Computed values

Within r2SCAN+rVV10, Cd(NH2)I (Pmma) is found to have an energy of formation of -0.45 eV per atom.